{"compound": "TaReSi", "space_group": "P31m", "method": "DFT (r2SCAN)", "DOS within ~0.4 eV of E_F [states/eV per atom]": 0.532}
{"compound": "B2 C1 Lu1", "space_group": "No. 55", "system": "neutral V(Lu) center, 32-atom cell", "method": "rev-vdW-DF2", "DOS within ~0.4 eV of E_F [states/eV per atom]": 0.181}
{"compound": "Se10 Sn3 Zr2", "space_group": "No. 12", "system": "two-dimensional crystal, 1 layer", "method": "HSE12s", "E_vac − E_CBM [eV]": 5.19}
{"compound": "Pd2AgTe4", "space_group": "I41/amd", "method": "SOGGA", "DOS within ~0.4 eV of E_F [states/eV per atom]": 0.577}
{"compound": "Sc2RuAgC", "space_group": "P4/mmm", "system": "B substituting for C, 1 in 6", "method": "hybrid DFT (HSE06)", "DOS within ~0.4 eV of E_F [states/eV per atom]": 0.451}
{"compound": "Zr3Ti2Ag", "space_group": "P4/mmm", "system": "(101) surface, 11.9 Å film", "method": "vdW-DF2", "remark": "doubtful: it includes the strain energy of another functional's geometry", "specific surface energy [J m-2]": 1.34}
{"compound": "Pb2SnS2Te", "space_group": "P-3m1", "system": "(10-10) surface, 14.8 Å film", "method": "DFT (PBEsol)", "specific surface energy [J m-2]": 0.34}
{"compound": "Al7 Ni1 Ru6", "space_group": "No. 148", "system": "Si(Al) center (next to 1 Ni and 7 Ru), 1 in 14", "method": "DFT (r2SCAN)", "substitution energy E_sub [eV]": -0.35}
{"compound": "CdZnSn2As4", "space_group": "I-4", "system": "neutral Sn-on-As antisite, 40-atom cell", "method": "r²SCAN+D3(BJ)", "theoretical ε(lowest unoccupied) − ε(highest occupied) [eV]": 0.000}
{"compound": "F6 Hg1 Mn1", "space_group": "No. 148", "system": "neutral H(i) center, 32-atom cell", "method": "DSH", "remark": "doubtful", "theoretical maximum gap around the Fermi energy [eV]": 5.077}
{"compound": "Pd2Zn3", "space_group": "R-3m", "system": "Ga substituting for Zn (next to 6 Pd and 8 Zn), 1 in 21", "method": "r²SCAN+SOC", "substitution energy E_sub [eV]": -0.22}
{"compound": "Cr1 Ge1 Ni1", "space_group": "No. 63", "method": "DFT (r2SCAN)", "DOS within ~0.4 eV of E_F [states/eV per atom]": 0.479, "maximum spin magnetic moment on a single atom [μB]": 3.031}
{"compound": "Co1 Ni1 Pt1 Si3", "space_group": "No. 6", "method": "HSEsol", "DOS within ~0.4 eV of E_F [states/eV per atom]": 0.161}
{"compound": "Cu1 Hf2 Si4(001) surface", "space_group": "No. 63", "system": "5.5 Å film", "method": "HISS", "theoretical energy gap [eV]": 0.00}
{"compound": "Cd1 Pd1", "space_group": "No. 123", "method": "DFT (LDA)", "DOS within ~0.2 eV of E_F [states/eV per atom]": 0.271, "mean Fermi velocity ⟨v_F⟩ [10⁵ m/s]": 10.30}
{"compound": "BaSrAl4Ge4", "space_group": "Cmmm", "method": "PET-MAD-S 1.6 (machine-learned potential)", "remark": "doubtful: it relaxed to a cell whose proportions differ from the given one's by over 8%", "atomic volume [Å³ per atom]": 23.0}
{"compound": "Mg2SeI2", "space_group": "P-3m1", "system": "sheet, 3 layers", "method": "HISS+SOC", "theoretical minimum vertical band gap [eV]": 4.057}
{"compound": "Ge1 Ni1 Si1 Y6", "space_group": "No. 174", "method": "OFR2", "atomic volume [Å³ per atom]": 24.2}
{"compound": "Ga4 In1 N1 P3 Sb1", "space_group": "No. 8", "method": "DFT (r2SCAN)", "atomic volume [Å³ per atom]": 20.5}
{"compound": "scheelite-type CaSeO4", "system": "neutral V(Ca) center, 24-atom cell", "method": "MS2", "net magnetic moment of the simulation cell (spin only) [μB]": 2, "maximum spin magnetic moment on a single atom [μB]": 0.332}
{"compound": "I4 Li1 Sc1", "space_group": "No. 12", "method": "DFT (LDA)", "remark": "doubtful", "hole effective mass (harmonic mean over directions) [mₑ]": 0.903}
{"compound": "YNi3Si3", "space_group": "I4/mmm", "system": "Cu substituting for Ni (5-fold site), 1 in 12", "method": "DFT (r2SCAN)", "DOS within ~0.4 eV of E_F [states/eV per atom]": 0.349}
{"compound": "Ag1 Au3 La2 Si4", "space_group": "No. 115", "system": "neutral V(Si) center (site 2 of 3), 30-atom cell", "method": "hybrid DFT (HSE06)", "DOS within ~0.4 eV of E_F [states/eV per atom]": 0.292}
{"compound": "Pd1 Ta5(100) surface", "space_group": "No. 65", "system": "6.9 Å film", "method": "DFT (r2SCAN)", "DOS within ~0.2 eV of E_F [states/eV per atom]": 1.177}
{"compound": "Al1 Zn1", "space_group": "No. 129", "system": "neutral C(i) center, 32-atom cell", "method": "DFT (r2SCAN)", "remark": "doubtful", "DOS within ~0.4 eV of E_F [states/eV per atom]": 0.298}
{"compound": "orthorhombic MgSiO3 perovskite", "system": "Ge(Mg) center, 1 in 8", "experimental value": "undoped MgSiO3 (enstatite, Pbca): band gap = 8.8 eV (300 K, normal-incidence specular reflectance)", "method": "DFT (r2SCAN)", "theoretical maximum gap around the Fermi energy [eV]": 4.363, "theoretical ε(lowest unoccupied) − ε(highest occupied) [eV]": 4.363}
{"compound": "ilmenite-type CuVO3", "space_group": "No. 148", "method": "RPA@r²SCAN", "formation energy per atom [eV atom⁻¹]": -1.81}
{"compound": "Hf1 Pt3 Se5 Te3", "space_group": "No. 156", "system": "neutral V(Te) center (site 2 of 3), 36-atom cell, from the pure elements", "method": "HSE06+D3(BJ)", "remark": "doubtful: it includes the strain energy of another functional's geometry", "E_form [eV]": 3.69}
{"compound": "Ag3 Al2 Cu1", "system": "thin film exposing the (110) face, about 9 Å thick (on the ordered crystal's own axes), with Pt for the outermost Ag", "method": "HISS", "theoretical energy gap [eV]": 0.00}
{"compound": "Li1 Nb1 O3", "space_group": "No. 6", "experimental value": "Li1 Nb1 O3 (R3c): optical gap = 3.78 eV", "method": "hybrid DFT (HSE06)", "theoretical maximum gap around the Fermi energy [eV]": 3.361, "theoretical ε(lowest unoccupied) − ε(highest occupied) [eV]": 3.361}
{"compound": "MgScZrIr", "space_group": "F-43m", "system": "(110) surface, 14.1 Å film", "method": "SCAN+rVV10", "remark": "doubtful: it includes the strain energy of another functional's geometry", "specific surface energy [J m-2]": 1.15}
{"compound": "Ni4 Pd1(100) surface", "space_group": "No. 12", "system": "3.6 Å film", "method": "DFT (LDA)", "theoretical energy gap [eV]": 0.00}